Calculated properties

CuPdVO6 [#113] by r2SCAN, harmonic => r2SCAN-calculated lowest optical vibrational frequency at Γ (minus sign for imaginary modes) 82 cm^-1, frequency of the top phonon branch at Γ at the r2SCAN level, ignoring LO-TO splitting 777 cm^-1, lowest cell-doubling phonon frequency (r2SCAN, negative if imaginary) 70 cm^-1, phonon ω_min (r2SCAN, negative if imaginary, else 0) 0 cm^-1, highest r2SCAN phonon frequency 778 cm^-1, r2SCAN phonon frequency averaged over all modes 384 cm^-1